Simulation summary

[r2SCAN] bare p(2×2) buckled-dimer (100) surface of germanium modified by adding 4.7 chlorine atoms per square nanometer, recoil ejection of Cl from the surface, kick along the outward normal to the Cl atom, which has 1 Cl-Ge bond to the surface and is outermost, 1.28 nm² cell at 0 K: Cl–Ge bond length to the surface before the recoil = 2.17 Å, Bader partial charge on the recoil chlorine atom before it is kicked = -0.50 e